Computed values

According to MACE-MPA-0 (machine-learned potential), CoCu2 (P-3m1) has a polycrystalline shear modulus in the Voigt-Reuss-Hill approximation of 66.21 GPa, an E_Hill of 173.1 GPa, an elastic stiffness c11 of 270.6 GPa, an elastic stiffness c12 of 117.3 GPa, an elastic stiffness c13 of 75.55 GPa and an elastic stiffness c33 of 270.8 GPa.

At the SevenNet-l3i5 (machine-learned potential) level, LiNaB₂O₄ (Pc) (remark: doubtful: the cell and its end members may not have kept one structure) shows a mixing energy relative to LiBO₂ and NaBO₂ in the P21/c structure of 28.02 meV atom⁻¹.

At the DFT (LDA) level, a monoclinic HfO₂(010) slab (P2₁/c) (film thickness 10.3 Å) shows a γ_surf of 3.0 J m⁻².

According to DFT-r2SCAN, Zn replacing In (ZnIn) (next to 1 As and 3 P) in Ga₄In₂P₃As₃ (P1) (1 out of 6) has a theoretical largest energy gap near the Fermi level of 1.184 eV and a theoretical HOMO-LUMO gap of 0.000 eV.

According to DFT-PBE, LaY₃Zr₄O₁₄ (lanthanum yttrium zirconium oxide) (R3̄m) has a ΔHf of -3.5 eV atom⁻¹.

At the DFT-PBE level, CoNiSi₄ (cobalt nickel silicide) (Pmmn) (remark: doubtful) shows a D(E) averaged from about 0.4 eV below to about 0.4 eV above EF of 0.191 states/eV per atom.

According to WC, a neutral Te vacancy (next to 3 Mg and 1 Zn) in Mg2CdZnTe4 (Cm) (32-atom cell, from the pure elements) has a formation energy of 3.2 eV.

At the MACE-MPA-0 (machine-learned potential) level, ZrHfCN (Pmn2₁) shows a mean atomic volume of 12 A^3/atom.